PBEsol on r²SCAN+rVV10 geometries gives Zr-substituted perovskite SrTiO₃ (3 Zr on Ti sites per 8 formula units) (stress-free P1 structure, one SQS configuration, axes of the pseudocubic cell with a ≤ b ≤ c) (remark: not checked against measurements) a mean Born effective charge of Sr along a of 2.51 e, a mean Born effective charge of Sr along b of 2.51 e, a mean Born effective charge of Sr along c of 2.58 e, a mean Born effective charge of Zr along a of 6.19 e, a mean Born effective charge of Zr along b of 6.21 e and a mean Born effective charge of Zr along c of 6.52 e.
PBEsol on r²SCAN+rVV10 geometries gives Ca-substituted perovskite SrTiO₃ (4 Ca on Sr sites per 8 formula units) (one quasi-random cell, (110) film clamped to the lattice of SrRuO3, space group P1, pseudocubic axes a ≤ b) (remark: not checked against measurements; functionals give different space groups; for one orientation of the dopants) a mean Born effective charge of Sr along a of 2.52 e, a mean Born effective charge of Sr along b of 2.65 e, a mean Born effective charge of Sr along c of 2.49 e, a mean Born effective charge of Ca along a of 2.51 e, a mean Born effective charge of Ca along b of 2.49 e and a mean Born effective charge of Ca along c of 2.58 e.
PBEsol on r²SCAN+rVV10 geometries gives a (111) SrTiO₃/CaZrO₃ perovskite SL (2 and 2 cation planes in turn, stress-free, space group R3, pseudocubic axes a ≤ b ≤ c) (remark: not checked against measurements) a mean Born effective charge of Sr along a of 2.50 e, a mean Born effective charge of Sr along b of 2.50 e, a mean Born effective charge of Sr along c of 2.50 e, a mean Born effective charge of Ca along a of 2.45 e, a mean Born effective charge of Ca along b of 2.45 e and a mean Born effective charge of Ca along c of 2.45 e.
PBEsol on r²SCAN+rVV10 geometries predicts that Sr-substituted rocksalt MgO (2 Sr_Mg per 16-f.u. cell) (one quasi-random cell, stress-free, space group Fmmm, pseudocubic axes a ≤ b ≤ c) (remark: not checked against measurements) has a mean Born effective charge of Sr along a of 2.46 e, a mean Born effective charge of Sr along b of 2.46 e, a mean Born effective charge of Sr along c of 2.38 e, a mean Born effective charge of Mg along a of 2.01 e, a mean Born effective charge of Mg along b of 2.01 e and a mean Born effective charge of Mg along c of 2.02 e.
PBEsol on r²SCAN+rVV10 geometries gives perovskite SrHfO3 with 1 Al for Hf and 1 Nb for Hf in 8 formula units (lowest arrangement found, stress-free, space group P-1, pseudocubic axes a ≤ b ≤ c) (remark: not checked against measurements) a mean Born effective charge of Sr along a of 2.54 e, a mean Born effective charge of Sr along b of 2.54 e, a mean Born effective charge of Sr along c of 2.53 e, a mean Born effective charge of Hf along a of 5.72 e, a mean Born effective charge of Hf along b of 5.72 e and a mean Born effective charge of Hf along c of 5.75 e.
PBEsol on r²SCAN+rVV10 geometries gives perovskite SrTiO3 with 1 Hf for Ti in 4 formula units ((110) film at -2% biaxial strain, space group P1, pseudocubic axes a ≤ b) (remark: not checked against measurements; for one orientation of the dopants) a mean Born effective charge of Sr along a of 2.53 e, a mean Born effective charge of Sr along b of 2.56 e, a mean Born effective charge of Sr along c of 2.52 e, a mean Born effective charge of Hf along a of 6.48 e, a mean Born effective charge of Hf along b of 6.41 e and a mean Born effective charge of Hf along c of 6.57 e.
PBEsol on r²SCAN+rVV10 geometries gives perovskite SrTiO3 ((110) film clamped to the lattice of SrIrO3, space group Cc, pseudocubic axes a ≤ b) (remark: not checked against measurements; its symmetry isn't settled) a mean Born effective charge of Sr along a of 2.54 e, a mean Born effective charge of Sr along b of 2.54 e, a mean Born effective charge of Sr along c of 2.56 e, a mean Born effective charge of Ti along a of 7.12 e, a mean Born effective charge of Ti along b of 7.11 e and a mean Born effective charge of Ti along c of 6.61 e.
PBEsol on r²SCAN+rVV10 geometries predicts that SrTiO₃ perovskite ((110) film clamped to the lattice of CaRuO3, space group Imm2, pseudocubic axes a ≤ b) (remark: not checked against measurements) has a mean Born effective charge of Sr along a of 2.55 e, a mean Born effective charge of Sr along b of 2.55 e, a mean Born effective charge of Sr along c of 2.51 e, a mean Born effective charge of Ti along a of 7.20 e, a mean Born effective charge of Ti along b of 7.20 e and a mean Born effective charge of Ti along c of 7.38 e.